Formula	Space group	Case	observed	Theory	Result
GeS	-	sheet	-	PBE	lattice constant a 3.636 Å; mean distance to the nearest neighbour 2.424 Å; height between the outermost atoms 2.568 Å; shortest distance from S to its first shell of neighbours 2.424 Å; longest distance from S to its first shell of neighbours 2.461 Å
hexagonal BN	-	-	a = 2.5, c = 6.66 Å (hexagonal (h-BN)), density 2.27 g/cm³ (hexagonal, theoretical density)	r2SCAN+rVV10	lattice constant a 2.501 Å; lattice constant c 6.532 Å; density 2.329 g/cm³; mean distance to the nearest neighbour 1.444 Å; shortest distance from B to another atom 1.444 Å
TaTiSr2O6	P4/mmm	-	-	PBE	lattice constant a 4.010 Å; lattice constant c 8.033 Å; density 6.428 g/cm³; mean distance to the nearest neighbour 2.148 Å; shortest distance from Ta to its first shell of neighbours 2.002 Å; longest distance from Ta to its first shell of neighbours 2.005 Å
Si2GeSn	Pmm2	-0.8% biaxial strain in the (001) plane	-	PBE	lattice constant a 4.063 Å; lattice constant b 4.089 Å; lattice constant c 5.895 Å; density 4.197 g/cm³; mean distance to the nearest neighbour 2.465 Å; shortest distance from Ge to its first shell of neighbours 2.452 Å
MoWP2I2	Pmc2_1	-	-	r2SCAN+D3(BJ)	lattice constant a 3.434 Å; lattice constant b 12.69 Å; lattice constant c 6.182 Å; density 7.341 g/cm³; mean distance to the nearest neighbour 2.523 Å; shortest distance from P to its first shell of neighbours 2.418 Å
TaBiBa2S6	Fm-3m	-	-	PBEsol	lattice constant a 10.14 Å; density 5.465 g/cm³; mean distance to the nearest neighbour 2.667 Å; shortest distance from S to its first shell of neighbours 2.405 Å; longest distance from S to its first shell of neighbours 2.663 Å
MoFePSb	Pm	-	-	PBE	lattice constant a 6.062 Å; lattice constant b 3.313 Å; lattice constant c 6.268 Å; density 8.036 g/cm³; mean distance to the nearest neighbour 2.418 Å; β of the conventional cell 90.14 °
Hg4PbS5	Imm2	(100) plane strained biaxially by -1%	-	PBE	lattice constant a 4.339 Å; lattice constant b 21.82 Å; lattice constant c 5.992 Å; density 6.847 g/cm³; mean distance to the nearest neighbour 2.613 Å; shortest distance from S to its first shell of neighbours 2.586 Å